DFT results

According to r2SCAN with spin-orbit coupling, anti-K2NiF4-type Ca<sub>4</sub>Sb<sub>2</sub>O has a band gap with spin-orbit coupling in r2SCAN of 1.10 eV.